{"formula": "AlAs", "sg": "F-43m", "case": "recoiling As atom, individual trajectory, 144-atom cell, T = 0 K, struck atom bound to 4 Al atoms and given 11.9 eV of kinetic energy, directed about 3° from [-1-1-1] and 3° from the direction of a bonding partner, Al atom 2.5 Å forward along the recoil axis at a lateral offset of 0.1 Å", "xc": "PBEsol on r²SCAN geometries", "remark": "not checked against measurements", "highest potential energy of any trajectory frame, referenced to the ideal crystal [eV]": 8.02}
{"formula": "BN", "case": "recoiling B atom, hexagonal BN structure, bonded to 3 N, 192-atom cell at 0 K, at r2SCAN+rVV10's lattice, kicked about 3° off [-1010], 3° from pointing at a bonded neighbour, on a line that passes 0.1 Å from the N atom 1.4 Å ahead, one trajectory after a recoil of 39.1 eV", "xc": "r²SCAN molecular dynamics", "PE at 23.23 fs, referenced to the perfect lattice [eV]": 24.89, "PE at 35.59 fs, referenced to the perfect lattice [eV]": 28.62, "PE at 52.07 fs, referenced to the perfect lattice [eV]": 23.71, "PE at 76.81 fs, referenced to the perfect lattice [eV]": 22.17, "PE at 116.11 fs, referenced to the perfect lattice [eV]": 18.72, "PE at 171.15 fs, referenced to the perfect lattice [eV]": 17.06}
{"formula": "GaInO4Zn", "case": "recoiling O atom, layered, Ga/Zn ordering, b < a < c, PKA with 2 Ga and 2 Zn nearest neighbours, 182 atoms, 0 K, fired about 3° off the backward direction of one bond, 62° from the closest bond, 102° from [001], track passing 1.0 Å from the O atom 4.2 Å ahead, one simulation of a 15.7 eV kick", "xc": "HSE06 on r²SCAN geometries", "remark": "not checked against measurements; may be off, as a trajectory didn't conserve energy well; may depend on the k-points and the cell's size", "highest potential energy of any trajectory frame, referenced to the ideal crystal [eV]": 11.95}
{"formula": "Se2W", "case": "recoiling Se atom, 2H, struck atom bonded to 3 W, 168-atom supercell, T = 0 K, r2SCAN+rVV10 lattice, kick direction near 3° off [11-20], 47° from pointing at a bonded neighbour, straight-line path 0.2 Å from the Se atom 3.3 Å in front, one run after a 29.7 eV kick", "xc": "r²SCAN molecular dynamics", "PE at 6.63 fs, referenced to the perfect lattice [eV]": 1.90, "PE at 8 fs, referenced to the perfect lattice [eV]": 2.74, "PE at 12.24 fs, referenced to the perfect lattice [eV]": 5.91, "PE at 18.44 fs, referenced to the perfect lattice [eV]": 10.90, "PE at 28.74 fs, referenced to the perfect lattice [eV]": 13.72, "PE at 41.1 fs, referenced to the perfect lattice [eV]": 10.64}